DFT results

gaseous WI3 | ωB97M-V//PBE0-D3(BJ) | E_BS(M_S = 1/2) − E(S = 3/2): 58.3 kJ mol⁻¹
gaseous CoCl2(NCMe), NCMe: acetonitrile | ωB97M(2)//PBE0-D3(BJ) | E_BS(M_S = 1/2) − E(S = 3/2): 65.6 kJ mol⁻¹
gaseous NbF2 | r2SCAN-D4//PBE0-D3(BJ) | E_BS(M_S = 1/2) − E(S = 3/2): 48.2 kJ mol⁻¹
gaseous WBr3 | ωB97M-V//PBE0-D3(BJ) | E_BS(M_S = 1/2) − E(S = 3/2): 52.6 kJ mol⁻¹
gaseous MoCl3 | r2SCAN-D4//PBE0-D3(BJ) | E_BS(M_S = 1/2) − E(S = 3/2): 52.4 kJ mol⁻¹
gaseous RhF2 | ωB97M-V//PBE0-D3(BJ) | E_BS(M_S = 1/2) − E(S = 3/2): 46.7 kJ mol⁻¹
gaseous TaH2 | r2SCAN-D4//PBE0-D3(BJ) | E_BS(M_S = 1/2) − E(S = 3/2): 18.1 kJ mol⁻¹
gaseous TiI | r2SCAN-D4//PBE0-D3(BJ) | E_BS(M_S = 1/2) − E(S = 3/2): 59.2 kJ mol⁻¹
gaseous WCl3 | r2SCAN-D4//PBE0-D3(BJ) | E_BS(M_S = 1/2) − E(S = 3/2): 40.6 kJ mol⁻¹
gaseous ZrI | ωB97M-V//PBE0-D3(BJ) (remark: spin-orbit coupling is treated only roughly) | E_BS(M_S = 1/2) − E(S = 3/2): 12.1 kJ mol⁻¹
gaseous TiBr | ωB97M-V//PBE0-D3(BJ) | E_BS(M_S = 1/2) − E(S = 3/2): 31.4 kJ mol⁻¹
gaseous RuHF4 | ωB97M(2)//PBE0-D3(BJ) | E_BS(M_S = 1/2) − E(S = 3/2): 47.9 kJ mol⁻¹
gaseous MoI3 | ωB97M(2)//PBE0-D3(BJ) | energy of the broken-symmetry doublet relative to the quartet: 66.7 kJ/mol
gaseous Co(mmp)2, mmp: 1-methoxy-2-methyl-2-propoxo | PBE0-D3(BJ) (remark: a ground state's spin is unsure) | E_BS(M_S = 1/2) − E(S = 3/2): 26.4 kJ mol⁻¹
gaseous TaI2 | ωB97M(2)//PBE0-D3(BJ) (remark: a ground state's spin is unsure) | E_BS(M_S = 1/2) − E(S = 3/2): 23.4 kJ mol⁻¹
gaseous CoCl2(PMe3) | r2SCAN-D4//PBE0-D3(BJ) (remark: a ground state's spin is unsure) | E_BS(M_S = 1/2) − E(S = 3/2): 10.0 kJ mol⁻¹
gaseous RuBr | ωB97M-V//PBE0-D3(BJ) (remark: spin-orbit coupling is treated only roughly) | E_BS(M_S = 1/2) − E(S = 3/2): 63.0 kJ mol⁻¹
gaseous Cr(mmp)3, mmp: 1-methoxy-2-methyl-2-propoxo | r2SCAN-D4//PBE0-D3(BJ) | E_BS(M_S = 1/2) − E(S = 3/2): 92.3 kJ mol⁻¹
gaseous IrF4 | ωB97M-V//PBE0-D3(BJ) | E_BS(M_S = 1/2) − E(S = 3/2): 61.8 kJ mol⁻¹
gaseous NbI2 | r2SCAN-D4//PBE0-D3(BJ) | E_BS(M_S = 1/2) − E(S = 3/2): 49.7 kJ mol⁻¹
gaseous Co(nacnac)2, nacnac: N,N'-dimethyl-2,4-pentanediiminato | ωB97M(2)//PBE0-D3(BJ) | E_BS(M_S = 1/2) − E(S = 3/2): 12.6 kJ mol⁻¹
gaseous CoCl2(py), py: pyridine | ωB97M(2)//PBE0-D3(BJ) | E_BS(M_S = 1/2) − E(S = 3/2): 66.2 kJ mol⁻¹
gaseous WOI | r2SCAN-D4//PBE0-D3(BJ) | energy of the broken-symmetry doublet relative to the quartet: 37.5 kJ/mol
gaseous Mo(acac)3, acac: acetylacetonate | PBE0-D3(BJ) | energy of the broken-symmetry doublet relative to the quartet: 58.0 kJ/mol
gaseous CrF3 | r2SCAN-D4//PBE0-D3(BJ) | E_BS(M_S = 1/2) − E(S = 3/2): 51.7 kJ mol⁻¹
gaseous WOF | ωB97M-V//PBE0-D3(BJ) | energy of the broken-symmetry doublet relative to the quartet: 41.1 kJ/mol
gaseous RuF5 | ωB97M(2)//PBE0-D3(BJ) | E_BS(M_S = 1/2) − E(S = 3/2): 58.5 kJ mol⁻¹
gaseous WOBr | ωB97M(2)//PBE0-D3(BJ) | energy of the broken-symmetry doublet relative to the quartet: 53.0 kJ/mol
gaseous CoCl2(NMe3) | ωB97M-V//PBE0-D3(BJ) | E_BS(M_S = 1/2) − E(S = 3/2): 81.9 kJ mol⁻¹
gaseous IrF6 | PBE0-D3(BJ) | E_BS(M_S = 1/2) − E(S = 3/2): 49.5 kJ mol⁻¹
gaseous TiH | ωB97M-V//PBE0-D3(BJ) | E_BS(M_S = 1/2) − E(S = 3/2): 34.2 kJ mol⁻¹
gaseous TaBr2 | ωB97M-V//PBE0-D3(BJ) (remark: a ground state's spin is unsure) | E_BS(M_S = 1/2) − E(S = 3/2): 3.4 kJ mol⁻¹